Simulation summary

1. BiInS<sub>2</sub> (P3m1), at 3 GPa: rev-vdW-DF2 theoretical band-gap energy 0.00 eV